Computed values

Ni(111) on Pb-ended PbTiO3(100) (tetragonal perovskite structure)
functional: r2SCAN+rVV10
interface spacing: 2.23 angstrom